First-principles data

oxygen vacancy (V_O) close to the interface between amorphous Al2O3 and amorphous SiO2, layer: amorphous Al2O3, distance from interface 1: 2.6 Å, bonded atoms: 3 Al by TASK (remark: one site in one model; a metastable level in HSE06; not converged with the cell's size; the same calculation in HSE06 missed its lab check) -> thermodynamic transition level ε(-1/-2) relative to the valence band maximum of amorphous Al2O3 4.61 eV